Simulation summary

DFT (r2SCAN) predicts that a Zn atom (bonded to 4 O; 2.33 Å from the defect) at interstitial H (charge +1; as a hydroxyl; nearest metals Zn at 2.3 Å, In at 2.5 Å, Zn at 2.8 Å, In at 2.9 Å and Zn at 3.1 Å) in amorphous phase of InGaZnO₄ (270 K/ps quench) (remark: not checked against measurements; a learned potential made the glass; without the cell's charged background, about 0.2 eV higher per unit of positive charge; with the core hole its sign may differ) has an initial-state ΔBE(Zn 1s) vs. the Zn mean in the defect-free film of -0.02 eV and a defect-induced initial-state shift in the Zn 1s binding energy of the same atom of 0.11 eV.